DFT results

Within r2SCAN, tetragonal Ho4Co3Ga16 (space group P4/mmm) is found to have a reflectance (450 nm) of 57 %, a reflectance (550 nm) of 57 %, a reflectance (633 nm) of 58 % and a reflectance (650 nm) of 58 %.
Within r2SCAN, YFeNi4 (space group P-6m2) is found to have a permittivity at 633 nm (ε1) of -6.6 and a permittivity at 633 nm (ε2) of 24.